{"formula": "I4Ra (100) surface", "sg": "P-1, No. 2", "case": "5.8 Å film", "xc": "hybrid DFT (HSE06)", "theoretical band gap [eV]": 2.8}
{"formula": "Cu2O2ScTe2Y", "sg": "P4mm, No. 99", "xc": "RS-DDH", "theoretical band gap [eV]": 1.1}
{"formula": "OSSe6Si4", "sg": "Cm, No. 8", "xc": "optB88-vdW", "theoretical band gap [eV]": 2.1}
{"formula": "FeNbGe2", "sg": "P4/nmm", "case": "(100) surface, 7.2 Å film", "xc": "PBEsol+DMFT", "theoretical band gap [eV]": 0.0}